- Sn8Ge7Si (P3m1), neutral Sn interstitial, 48-atom cell: r2SCAN+SOC N(E) within ~0.4 eV of EF 0.153 states/eV per atom
- Mg2AuAg (Fm-3m, no. 225): LDA N(E) within ~0.4 eV of EF 0.279 states/eV per atom
- Sr2Zn7Al (P-4m2): HISS N(E) within ~0.4 eV of EF 0.379 states/eV per atom
- V2Ir3Al (P4/mmm, no. 123), Sn_Al center, 1 in every 4 substituted: GGA-PBEsol N(E) within ~0.4 eV of EF 0.792 states/eV per atom
- TiCoAl (P6_3/mmc, no. 194), Zn_Al center (site 1 of 2), 1 in every 12 substituted: HSE06 (remark: doubtful: the average over energy may be far from the value at the Fermi level itself, and can even change the other way) N(E) within ~0.4 eV of EF 0.213 states/eV per atom
- Heusler HfNi2Al, Zr_Hf center, 1 in every 8 substituted: r²SCAN N(E) within ~0.4 eV of EF 0.651 states/eV per atom
- ordered Ga1.5Al1.5N2P (P3m1, no. 156), C_N center (site 3 of 4), 1 in every 12 substituted: LDA N(E) within ~0.4 eV of EF 0.058 states/eV per atom
- Ta2CSb2 (R-3m, no. 166): r²SCAN N(E) within ~0.4 eV of EF 0.429 states/eV per atom
- W2Co2NiRh (C2, no. 5): BEEF-vdW N(E) within ~0.4 eV of EF 1.094 states/eV per atom
- Fe3Pd2Pt2Ni2 (Cm, no. 8): optB88-vdW N(E) within ~0.4 eV of EF 0.910 states/eV per atom, spin polarization near the Fermi level -51.07 %, max. atomic spin moment ms 3.122 μB
- Zr4CN3 (P-1, no. 2), neutral V_Zr center (site 5 of 5), 32 atoms/cell: r2SCAN+D3(BJ)-ATM N(E) within ~0.4 eV of EF 0.233 states/eV per atom
- PtPd3Au2 (P4/mmm, no. 123), neutral Pd_Au center, 24 atoms/cell: r²SCAN N(E) within ~0.4 eV of EF 1.123 states/eV per atom
- β-LiPb (Pm-3m, no. 221), neutral Li_Pb center, 32 atoms/cell: GGA-PBEsol N(E) within ~0.4 eV of EF 0.349 states/eV per atom
- HfZr4TiN6 (P3m1), Mo substituting for Zr (site 1 of 4), 1 in 16: HSE06 N(E) within ~0.4 eV of EF 0.278 states/eV per atom
- La3Pd3Ag3Al5Ga (P2, no. 3), long dopant–dopant distance: r²SCAN N(E) within ~0.4 eV of EF 0.608 states/eV per atom, pairwise interaction energy ΔE_int (positive = repulsive) 0.030 eV
- Hf2ZrNb2S10 (P3m1, no. 156), Ta_Nb center (site 1 of 2), 1 in every 6 substituted: rVV10 N(E) within ~0.4 eV of EF 0.340 states/eV per atom
- VMo3Ge5Si3 (Pm, no. 6), neutral vanadium on the Mo site (site 1 of 3), 24 atoms/cell: HSE06 N(E) within ~0.4 eV of EF 0.258 states/eV per atom
- dicobalt boride (Co2B) (I4/mcm, no. 140), Si_Co center, 25% Si doping: GGA-PBEsol N(E) within ~0.4 eV of EF 0.655 states/eV per atom, spin polarization near the Fermi level -14.86 %, net spin magnetisation per cell 0.510 μB, max. atomic spin moment ms 0.260 μB
- IrAg2CuAl4 (P3m1, no. 156), neutral Ir_Al center (next to 3 Ir), 32 atoms/cell: TM N(E) within ~0.4 eV of EF 0.300 states/eV per atom
- AgInGa2 (P4/mmm, no. 123), neutral Ga_Ag center, 32 atoms/cell: LDA N(E) within ~0.4 eV of EF 0.369 states/eV per atom
- La3Ru2Sn7 (P2/m, no. 10), In_Sn center (site 3 of 4), 1 in every 14 substituted: rev-vdW-DF2 N(E) within ~0.4 eV of EF 0.623 states/eV per atom
- HfRu2FeC (P4/mmm, no. 123), neutral V_Fe center, 30 atoms/cell: r²SCAN (remark: doubtful) N(E) within ~0.4 eV of EF 0.449 states/eV per atom, net spin magnetisation per cell 9.422 μB
- TaV2Si6 (C222), Nb substituting for Ta, 1 in 4: HSE06 N(E) within ~0.4 eV of EF 0.288 states/eV per atom
- rock-salt hafnium mononitride (Fm-3m, no. 225), Li_Hf center, 25% Li doping: M06-SX N(E) within ~0.4 eV of EF 0.084 states/eV per atom